Computed values

crystal	case	method	remark	net atomic charge on the attacked W (Bader) [e]	leaving O Bader charge [e]	net Bader charge on the reacting molecule's S [e]	transferred-H Bader charge [e]
a-WO3	reaction W-O + H2S → W-SH + H-O of one molecule with one W-O bond, at one 1.7 Å bond picked for a low product, with the attacked W bonded to 4 O, and the leaving O to 1 W, in the product	r²SCAN+rVV10	a learned potential made the glass; its cells are open ones, with large voids; the attacked bond doesn't fully break	2.82	-1.05	-0.25	0.70